Crystal; Symmetry; Theory; Remark; Energy of mixing from Y2PTe and Y2PS in the R-3m structure [meV/atom]
Y6P3Te2S; C2/m; DFT (LDA); doubtful: it includes the strain energy of another functional's geometry; 33.90